Task: estimate the r²SCAN result for the (11-20) surface of MgZrO3 in R3c.
Answer: γ_surf 1.7 J/m²

Task: estimate the r2SCAN+rVV10 result for vacancy-ordered double perovskite rubidium hexachlorohafnate in Fm-3m.
Answer: volume per atom 28 Å³ per atom

Q: What does r²SCAN give for a (101) slab of CuAl2-type Ta2Ni (NSP calculation)?
A: The γ_surf is 3.0 J/m².

Task: estimate the r2SCAN+rVV10 result for ZnGeAsP in I212121.
Answer: ΔEf -0.2 eV per atom

Q: What does PBEsol give for RbCu4Se3 in P4/mmm?
A: The net magnetic moment μ is 0.0 μB/atom.

Q: What does PBEsol give for ErCu2In in Fm-3m (remark: 4f moments left out)?
A: The net magnetic moment μ is 0.0 μB/atom.

Task: estimate the derived from the Boltzmann equation for a metal (on r2SCAN's electron-phonon coupling, with PBEsol's spin-orbit correction) result for In4As3Te in I-42m.
Answer: phonon-limited resistivity–density product at 300 K 227.9 μΩ cm g/cm³

Task: estimate the HSE06 result for silicon(IV) oxide (SiO2) in I-42d.
Answer: HSE06 lattice thermal conductivity along the most conductive direction at 300 K 8.72 W m⁻¹ K⁻¹

Task: estimate the r²SCAN result for BaRh5As3 in Cmcm.
Answer: B0 148 GPa

Q: What does r²SCAN give for Ho3InN in Pm-3m (remark: 4f moments left out)?
A: The net magnetic moment μ is 0.0 μB/atom.

Q: What does r²SCAN give for the (11-1) surface of K2NdP5O15 in Cc?
A: The γ_surf is 0.7 J/m².

Task: estimate the r²SCAN result for Tb4CoAg in F-43m.
Answer: ΔEf -0.2 eV per atom